When rhombohedral Au₄SiP in R3̄m is calculated with r2SCAN+SOC, the volume is 18.1 Å³/atom.
We ran HSE12s on monoclinic AuPb in P2₁/m and found that its density of states within about 0.2 eV of the Fermi level is 0.373 states/eV per atom.
We ran optB88-vdW on rhombohedral Ag₂TeI₆ in R3̄ and found that its computed band gap is 1.07 eV.
We ran HSE06 on tetragonal Zr₃Pd₄P₄ in I4̄2m and found that its volume is 17.2 Å³/atom.
We ran PET-OMAD-S (machine-learned potential) on rhombohedral Al₅As₄Sb in R3m and found that its elastic constant C44 is 30.26 GPa, its Poisson's ratio (Hill average) is 0.273, its Vickers hardness (empirical estimate) is 5.032 GPa, its longitudinal speed of sound in a polycrystal is 5.267 km/s, its transverse speed of sound in a polycrystal is 2.945 km/s and its elastic Debye temperature is 338.2 K.
We ran HSE06 on tetragonal Cu₂CdI₄ in P4̄2m and found that its computed smallest direct gap is 2.440 eV.
When tetragonal Li₃SbTe₄ in I4̄2m is calculated with HSE06, the computed band gap is 1.50 eV.
When tetragonal LaCdAsO in P4/nmm is calculated with SevenNet-0 (machine-learned potential), the volume is 21.3 Å³/atom.
When tetragonal sodium cadmium phosphate (NaCdPO₄) in I4̄ is calculated with evGW0@r2SCAN, the computed smallest direct gap is 6.905 eV.
We ran SevenNet-l3i5 (machine-learned potential) on tetragonal ZrTiAg in P4/mmm and found that its volume is 19.4 Å³/atom.
When hexagonal CeCuGe in P6₃/mmc (-1.6% biaxial strain in the (0001) plane) is calculated with PBEsol, the lowest optical phonon at the zone centre (negative if imaginary) is 58.10 cm⁻¹.
We ran r²SCAN on YTiNb2Ge2 in P4mm and found that its density of states within about 0.2 eV of the Fermi level is 0.773 states/eV per atom, its Drude plasma energy (mean over directions) is 3.269 eV, its Drude plasma energy (in the basal plane) is 3.441 eV, its Drude plasma energy (along c) is 2.892 eV, its resistivity times mean free path, ρλ (mean over directions) is 16.02 10⁻¹⁶ Ω m² and its resistivity times mean free path, ρλ (in the basal plane) is 14.53 10⁻¹⁶ Ω m².
We ran HSE06 on rhombohedral Hg₂SeTe in R3m (on the lattice of Cd2SeTe) and found that its computed band gap is 0.00 eV.
We ran PBEsol on triclinic SrAg₂SiS₃Se in P1 (on the lattice of BaAg2SiS3Se) (remark: without LO-TO splitting) and found that its highest zone-center phonon is 494 cm-1.
We ran r2SCAN+D3(BJ) on 1T-ZrTe2 in P-3m1 and found that its volume is 30.7 Å³/atom.
We ran HSE06 on tetragonal AgHg₂GaTe₄ in I4̄2m (+2.4% biaxial strain in the (001) plane, other dimensions held) and found that its computed band gap is 0.39 eV.